{"formula": "Gd2Sn2O7", "sg": "Fd-3m", "xc": "DFT-r2SCAN", "free path beyond which half of the heat is carried at 300 K by the Boltzmann equation in r2SCAN [nm]": 67.7, "share of the heat-carrying phonons' scattering that is by four-phonon collisions at 300 K by the Boltzmann equation in r2SCAN [%]": 14.0}
{"formula": "alpha-Zn3V2O8", "case": "temperature: 300, mass of: Zn, mass: 24.3", "xc": "Boltzmann equation in r2SCAN, with Zn's mass set to 24.3", "mean lattice thermal conductivity at 300 K by the Boltzmann equation in r2SCAN, with one element's mass changed [W/(m K)]": 4.43, "lattice thermal conductivity in its best direction at 300 K by the Boltzmann equation in r2SCAN, with one element's mass changed [W/(m K)]": 5.40, "lattice thermal conductivity in its worst direction at 300 K by the Boltzmann equation in r2SCAN, with one element's mass changed [W/(m K)]": 3.93, "ratio of the best direction's lattice thermal conductivity to the worst's at 300 K by the Boltzmann equation in r2SCAN, with one element's mass changed": 1.37, "mean lattice thermal conductivity with one isotope of each element at 300 K by the Boltzmann equation in r2SCAN, with one element's mass changed [W/(m K)]": 4.44, "mean width of the phonons, as a share of their frequency, at 300 K by the Boltzmann equation in r2SCAN, with one element's mass changed [%]": 3.38}
{"formula": "Nb2CAs MAX phase", "xc": "r2SCAN+rVV10", "spin polarisation of the current, negative for the minority spin [%]": 0.00, "root-mean-square Fermi velocity [10⁵ m/s]": 6.74, "lowest plasma frequency of any direction [eV]": 4.85, "resistivity times mean free path [10⁻¹⁶ Ω m²]": 12.7, "resistivity times mean free path, along the best axis [10⁻¹⁶ Ω m²]": 10.7, "resistivity times mean free path, along the worst axis [10⁻¹⁶ Ω m²]": 14.0}
{"formula": "Lu3TaO7", "sg": "C2221", "xc": "DFT-r2SCAN", "lattice thermal conductivity in its best direction at 300 K by the Boltzmann equation in r2SCAN [W/(m K)]": 2.65}
{"formula": "DyFe5B2", "sg": "Immm", "case": "(121) slab", "xc": "DFT-r2SCAN", "surface energy [J/m2]": 2.34}
{"formula": "HfFe6Al6", "sg": "Immm", "case": "(011) surface", "xc": "DFT-r2SCAN", "work function [eV]": 4.14}
{"formula": "AgBTe2", "sg": "I-42d", "xc": "DFT-HSE06", "calculated least direct gap [eV]": 1.89, "calculated band gap with spin-orbit coupling [eV]": 1.71}
{"formula": "MgAuInSe3", "sg": "Cm", "case": "start: HSE06", "xc": "G0W0@HSE06 (with r2SCAN's spin-orbit coupling added)", "least direct gap by G0W0 from HSE06 with spin-orbit coupling [eV]": 1.01, "excess of the least direct gap over the band gap by G0W0 from HSE06 with spin-orbit coupling [eV]": 0.01}